Computed values

crystal, symmetry, case, theory, remark, surface energy [J m-2]
ZrTe, I41md, (103) surface, r²SCAN+rVV10, -, 1.36
Ni5AlP (nickel aluminum phosphide), P4/mmm, "(113)-oriented surface, spin polarization neglected", DFT-LDA, -, 2.53
Cs4MgAl3Si4, P-42m, (001) surface, r²SCAN, -, 0.04
Ca2Pd6Si (calcium palladium silicide), R-3m, (10-14)-oriented surface, DFT-LDA, -, 1.73
C15b Laves phase CaMgNi4(311) surface, -, -, r²SCAN, -, 1.47
B2LaO6Y(11-1) surface, P-1, -, r²SCAN, -, 1.05
Cs7Zn12InSe16 (cesium zinc indium selenide), P1, (001)-oriented surface, r²SCAN+rVV10, -, 0.41
Al3IrTe6, P-31c, (21-31) surface, r²SCAN+rVV10, -, 0.37
Mg3BeGa8Te16 (magnesium beryllium gallium telluride), P-4, (111)-oriented surface, r²SCAN, may be polar, 0.40
H5N8O2Re3W2(111) surface, P1, -, r²SCAN+rVV10, may be polar, 2.24
Bi8Ge3O18(011) surface, P1, -, r²SCAN, perhaps lowered by a distortion, 0.41
Ba24Hf5HgO36(2-10) surface, P1, -, r²SCAN, may be polar, 0.69
LiCuZnTe2 (lithium copper zinc telluride), P-4m2, (114)-oriented surface, r²SCAN, -, 0.28
Ca24Mg7PtO32 (calcium magnesium platinum oxide), Fmmm, (010)-oriented surface, r²SCAN, -, 0.69
Th2GeC, R-3m, (10-17) surface, r²SCAN+rVV10, -, 1.27
Zr6GeSi, P-4, (150) surface, r²SCAN, -, 1.90